Computed values

| compound | space group | functional | remark | energy of mixing from CrSi2 and WSi2 in the Fddd structure [meV/atom] |
|---|---|---|---|---|
| CrW3Si8 | C222 | HSE06 hybrid DFT | doubtful: the cell and its end members may not have kept one structure | 14.18 |